Computed values

Q: What does PET-OMat-S (machine-learned potential) give for fcc lanthanum?
A: The Debye characteristic temperature from elastic data is 132.2 K.
In experiments on it, the Debye temperature is 142 K (β, fcc).